Simulation summary

formula & space group & case & functional & remark & result & measured \\
\hline
P1 S3 Sn1 & - & thallium substitutional on tin (TlSn) in a sheet, 25% Tl-doped & vdW-DF & - & total spin magnetic moment of the cell 1 μ_B; maximum site-projected spin moment 0.180 μ_B & - \\
Ta1 W1 & P4/nmm & - & PBEsol & - & electronic DOS in a window of about ±0.4 eV centered on the Fermi energy 0.697 states/eV per atom & - \\
chalcopyrite ZnGeAs$_2$ & - & chromium substitutional on germanium (CrGe), substitution level 1/8 & r2SCAN+rVV10 & - & total spin magnetic moment of the cell 2 μ_B; maximum site-projected spin moment 2.608 μ_B & - \\
Cu8 Fe1 & I4/mmm & - & EV93 & not the ground state & magnetization M 0.32 μB/atom & - \\
Hf1 Ni6 Zr3 & Cm & - & HSE06 & - & heat of formation -0.32 eV per atom & - \\
Mo2 Nb1 Ti1 & Fm$\bar{3}$m & neutral molybdenum-on-niobium antisite defect (MoNb), 32-atom cell, μ$_i$ = μ$_i$(pure element) & SG4 & doubtful: it includes the strain energy of another functional's geometry & defect formation energy -0.08 eV & - \\
Al2 O6 Sr3 & I4/mmm & - & PBEsol+D3(BJ) & doubtful: it includes the strain energy of another functional's geometry & heat of formation -3.11 eV per atom & Al2 O6 Sr3 (Pa-3): formation enthalpy -3544.7 kJ/mol (298 K) \\
BaPb4Te4S & Immm & - & MS1 & doubtful: it includes the strain energy of another functional's geometry & mixing energy relative to BaPb$_4$Te$_5$ and BaPb$_4$S$_5$ in the Immm structure 8.548 meV atom⁻¹ & - \\